Simulation summary

r2SCAN on r2SCAN+rVV10 geometries run on bare (110)-oriented molybdenum surface, surface Mo atom (bonded to 10 Mo, and to O of the adsorbate; 0.1 Å above the adsorbate-free surface's top heavy atom) beside intact adsorbed NO, adsorption density 0.89 nm⁻² finished: Bader charge of Mo (ground state) = 0.22 e, Bader charge of Mo (with the core hole, counting its charge) = -0.20 e